When the (010) surface plane of Zr₂Ti₃Si₄ (No. 14) (10.2 Å thick film) is calculated with MACE-MPA-0 (machine-learned potential), the γ_surf is 2.3 J/m².

When the (101̄0) surface plane of PdNi₂Au₃Sn₆ (No. 164) (10.7 Å thick film) is calculated with HSEsol (remark: doubtful: it includes the strain energy of another functional's geometry), the γ_surf is 1.0 J/m².